At the rVV10 level, Sn3Pt2S8Se2 [P3m1] shows a min. optical phonon freq. at Γ (imag. as negative) of 15.33 cm⁻¹.
According to LDA, YSeI [Pmmn] has a min. optical phonon freq. at Γ (imag. as negative) of 37.34 cm⁻¹.
According to r²SCAN, Li2ZnThTe4 [P2/m] has a min. optical phonon freq. at Γ (imag. as negative) of -60.17 cm⁻¹.
At the optB88-vdW level, TiAuIn2 [P4/mmm] shows a min. optical phonon freq. at Γ (imag. as negative) of 48.68 cm⁻¹.